Simulation summary

Calculations on HCoSe2 in #63 (at 5 GPa) with r²SCAN yield a longest center-to-vertex distance in the H coordination polyhedron of 1.720 Å and a relative volume change of -5.108 %.